Simulation summary

RhAu3Sb2 (P2_1/m) / r²SCAN+rVV10 / mass density: 13.05 g/cc / formation energy with respect to competing phases: 55 meV per atom / cohesive energy of the solid: 4.01 eV atom⁻¹ / density of states at the Fermi energy: 0.26 per eV per atom
CaMnBeP2 (P2_1/c) / HSE06 / computed smallest direct gap: 1.59 eV
antimony telluroiodide (P3m1) / r²SCAN+rVV10 / mass density: 5.72 g/cc / formation energy with respect to competing phases: -27 meV per atom / cohesive energy of the solid: 2.51 eV atom⁻¹ [experiment: SbTeI (orthorhombic): density 5.96 g/cm³ (X-ray density)]
osmium monoboride (I4_1md) / r²SCAN / net magnetic moment μ: 0.00 μB/atom